Simulation summary

When a free-standing 2D crystal of HfNbSe6Zr is calculated with LDA, the density of states within about 0.2 eV of the Fermi energy is 0.506 states/eV per atom. We ran BLYP on rhombohedral CoCuSi4 in R-3m, no. 166 (+4.5% (0001) biaxial strain, out-of-plane dimension fixed) and found that its density of states within about 0.2 eV of the Fermi energy is 0.363 states/eV per atom, its total energy per atom referenced to zero strain is 40.93 meV atom⁻¹ and its direction-averaged in-plane stress σip (positive for tension) is 8.799 GPa.